Within PBEsol on r2SCAN+rVV10 geometries, perovskite (SrZrO3)_8 containing 1 Sr-site La and 1 O-site N (min-energy config. found, stress = 0, SG Pm, axes a_pc ≤ b_pc ≤ c_pc) (remark: not checked against measurements) is found to have a mean Z*_aa(N) of -2.47 e, a ⟨Z*_bb⟩ of N of -2.88 e and an average Born effective charge of N along the c axis of -5.32 e.